| Compound | Space group | Functional | Bulk modulus [GPa] |
|---|---|---|---|
| Ca-Mg-In compound CaMg$_{2}$In | No. 216 | r2SCAN meta-GGA | 38 |
| Y$_{6}$NiSi$_{2}$S$_{14}$ | No. 143 | r2SCAN meta-GGA | 72 |
| Li$_{3}$RuO$_{4}$ (lithium ruthenium oxide) | No. 13 | r2SCAN meta-GGA | 100 |
| BiRhS$_{2}$ (bismuth rhodium sulfide) | No. 166 | r2SCAN meta-GGA | 91 |
| CrCo$_{2}$B$_{4}$ (chromium cobalt boride) | No. 71 | r2SCAN meta-GGA | 297 |
| Zr-Ni-Ga compound ZrNi$_{2}$Ga$_{5}$ | No. 139 | r2SCAN meta-GGA | 126 |
| LaY2Cu6 | P6/mmm | r2SCAN meta-GGA | 80 |
| AgAsS | No. 62 | r2SCAN meta-GGA | 53 |
| Pt-In compound Pt$_{7}$In$_{3}$ | No. 12 | r2SCAN meta-GGA | 203 |
| La-Ga-Al compound LaGa$_{6}$Al | No. 123 | r2SCAN meta-GGA | 71 |
| NiAl$_{2}$S$_{4}$ (nickel aluminum sulfide) | No. 91 | r2SCAN meta-GGA | 101 |
| Sc-Pd-Al compound Sc$_{2}$Pd$_{3}$Al | No. 164 | r2SCAN meta-GGA | 134 |
| Mo-Fe-Pt compound MoFePt$_{6}$ | No. 123 | r2SCAN meta-GGA | 260 |
| SrCd2P2 | P-3m1 | r2SCAN meta-GGA | 59 |
| LiBC$_{4}$O$_{8}$ | No. 62 | r2SCAN meta-GGA | 19 |
| Sr$_{2}$Ru$_{2}$GeSi | No. 99 | r2SCAN meta-GGA | 36 |
| Y-Ir-Pd-In compound Y$_{3}$IrPd$_{2}$In$_{3}$ | No. 189 | r2SCAN meta-GGA | 100 |
| V$_{3}$Se$_{4}$ (vanadium selenide) | No. 12 | r2SCAN meta-GGA | 72 |
| Zr-Co-Rh compound ZrCo$_{4}$Rh | No. 216 | r2SCAN meta-GGA | 203 |
| Sc5Ni4Ru | P4/mmm | r2SCAN meta-GGA | 122 |
| CoAs$_{2}$O$_{6}$ | No. 162 | r²SCAN+U | 169 |
| Hf-Rh-In compound Hf$_{5}$Rh$_{2}$In$_{4}$ | No. 55 | r2SCAN meta-GGA | 125 |
| CoO$_{2}$ (cobalt oxide) | No. 12 | r²SCAN+U+rVV10 | 81 |
| TlV3O6(SeO3)2 | P63 | r2SCAN meta-GGA | 34 |